Simulation summary

* Ba2Au3Ga (Pmm2, No. 25): GGA-PBEsol bulk elastic modulus 52 GPa
* Ga3AlAs2Bi2 (P3m1, No. 156): PET-OMat-S (machine-learned potential) bulk elastic modulus 44 GPa
* La3AuGa2 (P4/mmm, No. 123): GGA-PBEsol bulk elastic modulus 62 GPa
* Hf3ZrN4Se2 (Cm, No. 8): GGA-PBEsol bulk elastic modulus 166 GPa
* K2HgGeSe4 (I-42m, No. 121): GGA-PBEsol bulk elastic modulus 23 GPa
* Li2Ba2SbAs (P-6m2, No. 187): GGA-PBEsol bulk elastic modulus 36 GPa
* ScSbO4 (P21/c): GGA-PBEsol bulk elastic modulus 188 GPa
* Cd4ZnSeTe4 (R3m, No. 160): Stillinger-Weber (force field) bulk elastic modulus 47 GPa